Simulation summary

Calculations on MnV(PO4)2F2 in P-1 with r²SCAN+U yield a maximum local spin magnetic moment μ_spin within a sphere of 3.34 μB. With DFT (r2SCAN), we obtain for RhRuTe4 in No. 14 a number of 4d electrons per rhodium atom in filled states of 8.3, an occupied Rh 4d band centre relative to EF of -3.26 eV, a number of 4d electrons per ruthenium atom in filled states of 7.5, an occupied Ru 4d band centre relative to EF of -2.76 eV, a number of 5s electrons per tellurium atom in filled states of 1.8 and an occupied Te 5s band centre relative to EF of -12.51 eV. With DFT (r2SCAN), we obtain for MgNi6Zn6 in No. 71 a free-carrier plasma energy without interband screening of 4.77 eV, a minimum unscreened plasma energy over polarizations of 3.82 eV, a ħω of the lowest plasmon of 12.56 eV, a negative of the ratio of the real to the imaginary part of the permittivity at 633 nm of 0.79, a solar absorptivity of the opaque material of 35 % and a visible transmittance T_vis at a film thickness of 10 nm of 34 %. Calculations on PdIrTe4 in No. 10 with r²SCAN+rVV10 yield a single-crystal elastic constant C46 of -3.9 GPa.